DFT results

Compound, Symmetry, Case, experimental value, Functional, Remark, Result
Ba3Ta4O12 (barium tantalum oxide), P4/mmm, -, -, r²SCAN, -, V/N 14 Å³ per atom
KSn2I4Br, P21/c, -, -, a fit to the RPA's screening (on r²SCAN's bands), -, screening wave vector 1.11 Å⁻¹
As2Te3, P-31c, -, "As2Te3 (C2/m): cohesive energy 2.64 eV per atom (heats of formation); As2Te3 (monoclinic, C2/m): density 6.25 g/cm³", r²SCAN+rVV10, -, theoretical density 6.02 g cm⁻³; energy above the convex hull of competing phases 28 meV per atom; E_coh 2.71 eV per atom
NaNbTe2 (sodium niobium telluride), P2_1/m, (1 0 -2)-oriented surface, -, r²SCAN+rVV10, -, surface energy γ 0.5 J/m²
Ni-Zn-Ga-Al compound Ni3ZnGaAl, P4mm, -, -, r²SCAN, -, ΔE_f -0.4 eV per atom
Cu2ZnSnS4, I-4, -, -, HSE, -, net magnetization 0.0 Bohr magnetons per atom
Cu3W2O8, P-1, -, -, r²SCAN, the magnetic order is undecided, net magnetization 0.1 Bohr magnetons per atom
LaBiSbI3, P3, -, -, r²SCAN+rVV10, -, ΔE_f -1.1 eV per atom